PET-MAD-S 1.6 (machine-learned potential) predicts that RbK3Ag4Se4 (I4mm) has a transverse sound velocity v_t of the polycrystalline aggregate of 1.688 km/s and an elastic Debye temperature θ_D of 187.4 K.

PBEsol predicts that Bi4AsPSe3S (Cm) has a transverse sound velocity v_t of the polycrystalline aggregate of 1.678 km/s and an elastic Debye temperature θ_D of 187.8 K.

MACE-MPA-0 (machine-learned potential) predicts that La2PdPtIn2Ga4 (C222) has a transverse sound velocity v_t of the polycrystalline aggregate of 2.081 km/s and an elastic Debye temperature θ_D of 250.0 K.

PET-OMat-S (machine-learned potential) gives V3CuAg (Cmcm) a transverse sound velocity v_t of the polycrystalline aggregate of 2.333 km/s and an elastic Debye temperature θ_D of 324.4 K.

MACE-MPA-0 (machine-learned potential) gives Al3Ni6TaTi2 (Immm) a transverse sound velocity v_t of the polycrystalline aggregate of 2.624 km/s and an elastic Debye temperature θ_D of 374.8 K.

PBEsol predicts that Ag2Sc2S3Se (C2) has a transverse sound velocity v_t of the polycrystalline aggregate of 1.398 km/s and an elastic Debye temperature θ_D of 164.2 K.

PBEsol predicts that Mg2BN2Cl (C2/c) has a transverse sound velocity v_t of the polycrystalline aggregate of 3.275 km/s and an elastic Debye temperature θ_D of 445.5 K.

PBEsol gives Ga2MgSe3Te (P1) a transverse sound velocity v_t of the polycrystalline aggregate of 1.943 km/s and an elastic Debye temperature θ_D of 215.8 K.

PBEsol gives GaInSSe2 (Cc) a transverse sound velocity v_t of the polycrystalline aggregate of 1.846 km/s and an elastic Debye temperature θ_D of 207.3 K.

PET-MAD-S 1.6 (machine-learned potential) predicts that CGe2Pb3Si2 (Cm) has a transverse sound velocity v_t of the polycrystalline aggregate of 2.057 km/s and an elastic Debye temperature θ_D of 234.3 K.

PET-OMat-S (machine-learned potential) predicts that GaInMo2O8 (Imm2) has a transverse sound velocity v_t of the polycrystalline aggregate of 3.609 km/s and an elastic Debye temperature θ_D of 529.3 K.

PBEsol predicts that AsBGaSb (Pmm2) has a transverse sound velocity v_t of the polycrystalline aggregate of 2.980 km/s and an elastic Debye temperature θ_D of 361.1 K.